Simulation summary

r2SCAN, of the electrons alone, at long wavelengths gives rhombohedral ZnHfF6 (space group R-3, rhombohedral) a refractive index of 1.482 and a birefringence of 0.009.
r2SCAN, of the electrons alone, at long wavelengths gives tetragonal Ce3GeO8 (space group I-42m, tetragonal) a refractive index of 2.533 and a birefringence of 0.022.